Simulation summary

According to r2SCAN+rVV10, a Br atom (bonded to Hf of the surface) of reacted HBr (split into Br (on Hf) and H (on O)) on clean m-HfO₂(1̄11) (0.76 nm⁻² coverage) (remark: other products may be lower) has a bond length Br-Hf (to the surface) of 2.72 Å and a height above the adsorbate-free surface's top heavy atom of 1.2 Å.
At the r2SCAN+rVV10 level, a Br atom (in Br2HHfS; bonded to Hf; one of 2 alike) of the adsorbed product of the step O-HfBr3* + H2S → O-HfBr2(SH)* + HBr (earlier: HfBr4 binds at O-H and loses Br as HBr) on low-cristobalite SiO₂ (101) facet terminated by single silanols at 4.9/nm² (0.61 nm⁻² coverage) (remark: the product may have lower forms) shows a bond length Br-Hf of 2.48 Å and a height above the adsorbate-free surface's top heavy atom of 2.8 Å.